DFT results

LaYAl2O6 in No. 6; DFT (PBE) (remark: doubtful); hole effective mass (harmonic mean over directions) 1.841 m_0